Calculated properties

amorphous Si3N4 with 4.3×10¹⁴ cm⁻² NH2 and 4.3×10¹⁴ cm⁻² NH, reaction [C4H10O3Si]H* + MoCl5 → [C4H10O3Si]MoCl4* + HCl at a full inhibitor layer of butyltrihydroxysilane (bound by Si(nBu)(OH)3 + NH2* → SiC4H11O3* + NH3; 3.4 per nm²), supercell area of 1.16 nm² / rev-vdW-DF2//r2SCAN+rVV10 (remark: not checked against measurements; from a constrained structure, not a true saddle; its edge-sharing tetrahedra may be unusually reactive; one patch of a glass that a learned potential made; the slab has a lower form) / transition-state energy (relative to the separated reactants): 0.45 eV
HfO2(-111) (monoclinic, chlorinated, terminal Cl 2.3/nm², bridging Cl 6.9/nm²), reaction Mo(PhEt)2 → Mo(PhEt)* + PhEt (Mo(PhEt)2 = bis(ethylbenzene)molybdenum), supercell area of 1.31 nm² / optB88-vdW//r2SCAN+rVV10 (remark: r2SCAN+rVV10 missed its lab check on barriers; a lower path may exist; a spin crossing wasn't calculated; includes the strain of a crowded layer; the saddle may be that of another motion) / transition-state energy (relative to the separated reactants): 0.34 eV
clean (0001) surface of ruthenium, tricarbonyl(trimethylenemethane)ruthenium adsorbed on a full inhibitor layer of hexafluoroacetylacetone (enol) (bound by Hhfac → C5HO2F6* + ½ H2; 2.5 per nm²), supercell area of 1.57 nm² / r2SCAN+rVV10 (remark: not checked against measurements) / molecular adsorption energy (negative if bound): -0.49 eV
hydroxylated hexagonal La2O3(0001), with 10.0 OH per nm², reaction O-H* + HfCp(NMe2)3 → O-Hf(C5H5)(NMe2)2* + HNMe2 (HfCp(NMe2)3 = (cyclopentadienyl)tris(dimethylamido)hafnium), 1.20 nm² cell / HSE06-D3(BJ)//r2SCAN+rVV10 (remark: r2SCAN+rVV10 missed its lab check on barriers; includes a rearrangement of the surface; the slab has a lower form; the surface has many forms, and lower ones may exist) / activation barrier (from the adsorbed state): 0.30 eV
clean (110) surface of copper, reaction MoCl5 → MoCl5* (between the inhibitors) at a full inhibitor layer of butanethiol (bound by BuSH → C4H9S* + ½ H2; 5.6 per nm²), less one molecule per cell,, 1.08 nm² supercell, gas pressure 10 Pa / transition-state theory on optB88-vdW//r2SCAN+rVV10 (remark: not checked against measurements; from a constrained structure, not a true saddle; the adsorbed precursor is ionized, so this holds only at about one per cell; the inhibitors move aside, over an unknown barrier; the top may be a constrained point on the way into the layer; with estimated vibrations) / log10 of the rate constant of the reaction from the adsorbed state in s⁻¹ (400 °C): 8.5
bare W(110), reaction [C6H6N]* + Hf(MeCp)2Me2 → Me* + [C6H6N]Hf(MeCp)2Me* (Hf(MeCp)2Me2 = dimethylbis(methylcyclopentadienyl)hafnium) at a full inhibitor layer of aniline (bound by aniline → C6H6N* + ½ H2; 2.7 per nm²), 1.48 nm² cell, gas at 10 Pa / transition-state theory on rev-vdW-DF2//r2SCAN+rVV10 (remark: not checked against measurements; with estimated vibrations) / Arrhenius activation energy of the reaction from the adsorbed state (250 °C): 0.78 eV / log10 of the rate constant of the reaction from the adsorbed state in s⁻¹ (250 °C): 3.8 / log10 of the reverse rate constant in s⁻¹ (250 °C): 2.5 / log10 of the forward rate per site in s⁻¹, ignoring the reverse reaction (250 °C): -4.3
bare C54-TiSi2(001), reaction C2H3O2* + H2 → AcOH + H* at a full inhibitor layer of acetic acid (bound by AcOH → C2H3O2* + H*; 3.2 per nm²), 1.57 nm² cell / optB88-vdW//r2SCAN+rVV10 (remark: r2SCAN+rVV10 missed its lab check on layers' densities and losses; other bonds change too; the slab has a lower form) / reaction energy (from the separated reactants to the adsorbed products): 0.72 eV / reaction energy (from the separated reactants to the separated products): 1.64 eV / desorption energy of the gaseous product: 0.92 eV
TiN(111) capped by 1 ML O in the next-layer N positions, with one in three O bearing H, reaction O-H* + Ru(dmbd)(CO)3 → O-Ru(CO)3(dmbd·H)* (Ru(dmbd)(CO)3 = tricarbonyl(2,3-dimethylbutadiene)ruthenium), supercell area of 0.93 nm² / r2SCAN+rVV10 / length of the new H-C bond in the product: 1.12 Å / length of the new Ru-O bond in the product: 2.21 Å
methylated amorphous SiO2 (a model of SiOCH), with 2.8 Si-CH3 and 1.4 OH per nm², carrying the product of O-H* + Mo(cht)(CO)3 → O-Mo(CO)3(cht·H)*, reaction Mo(CO)3(cht·H)* + H2 → Mo(CO)2(cht·H)(H2)* + CO, 1.45 nm² supercell, gas pressure 10 Pa / transition-state theory on ωB97M-V//r2SCAN+rVV10 (remark: not checked against measurements; an unconfirmed saddle; one patch of a glass that a learned potential made; the ligand could probably leave far faster unaided; the precursor's own reaction is doubtful; the slab may have a lower form; with estimated vibrations) / log10 of the rate constant of the reaction from the adsorbed state in s⁻¹ (250 °C): 2.9
pristine Si–Co–Si trilayer-terminated CoSi2(111), reaction MoCl5 → MoCl4* + Cl*, supercell area of 1.10 nm² / rev-vdW-DF2//r2SCAN+rVV10 (remark: r2SCAN+rVV10 missed its lab check on barriers) / transition-state energy (relative to the separated reactants): -2.37 eV
Si(100)-(2×1), with one Cl on each dimer atom, reaction Cl* + Hf(NEtMe)4 → NEtMe* + HfCl(NEtMe)3 (Hf(NEtMe)4 = tetrakis(ethylmethylamido)hafnium), 1.18 nm² cell / HSE06-D3(BJ)//r2SCAN+rVV10 (remark: r2SCAN+rVV10 missed its lab check on barriers; a lower path may exist; an electron probably moves on adsorption; crowded by its periodic images) / activation barrier (from the adsorbed state): 1.43 eV
rutile SnO2(110) terminated by 4.7 terminal and 4.7 bridging OH groups per nm², bis(ethylcyclopentadienyl)ruthenium adsorbed on a full inhibitor layer of (dimethylamino)trimethylsilane (bound by SiMe3(NMe2) + H* → SiC3H9* + C2H7N; 2.3 per nm²), supercell area of 1.29 nm² / transition-state theory on HSE06-D3(BJ)//r2SCAN+rVV10 (remark: not checked against measurements; sensitive to the slab's thickness; with estimated vibrations) / log10 of the rate constant of molecular desorption in s⁻¹ (150 °C): 12.8